Computed values

C8H10CdClN5O2S2 in P21 by r²SCAN+rVV10 => average Bader volume of Cl 31.4 Å³